When a V_O–2H complex near the a-Al₂O₃/β-Ga₂O₃(2̄01) interface (β-Ga₂O₃, d = 3.3 Å from interface 1) is calculated with HSE06 (remark: one site in one model; includes a wider rearrangement of the stack; its depth differs with its charge; not checked against measurements), the binding energy (positive if bound) relative to 2 free H atoms (charge +2 before and after) is 5.81 eV and the binding energy (positive if bound) relative to 2 free H atoms (Fermi level at mid-gap of β-Ga2O3) is 5.81 eV.